Computed values

We ran HSE06+D3(BJ) on Sb substituting for S (site 1 of 6) in BiAs₃S₆ (P2₁/m) (1 out of 24) (remark: doubtful: it includes the strain energy of another functional's geometry) and found that its substitution energy E_sub is 1.06 eV.